DFT results

2H-aluminum nitride, Sc-vacancy pair (Sc_Al–V_N), charge +3, atom: Al with 4 N at 1.82 to 2.14 Å and 3 Al at 2.61 to 2.62 Å, 2.7 Å from the defect by r2SCAN ΔSCF (remark: such values missed their lab check, which had only other elements) -> core-level Al 2p binding-energy shift (relative to the perfect crystal) 1.73 eV, initial-state part of the Al 2p shift (relative to the perfect crystal) 1.75 eV, final-state (screening) part of the Al 2p shift (relative to the perfect crystal) -0.02 eV